First-principles data

According to r2SCAN+rVV10, a short-circuited Pt(001)/BaTiO3(001)/Pt(001) capacitor with a tetragonal P4mm film (25 cation planes thick, ending in BaO, fcc Pt strained to fit the film, abrupt single-domain model, planes counted from the interface that the polarization points away from) (remark: not checked against measurements) has a layer-resolved out-of-plane cation–anion polar shift (cation layer 25) of 0.17 Å.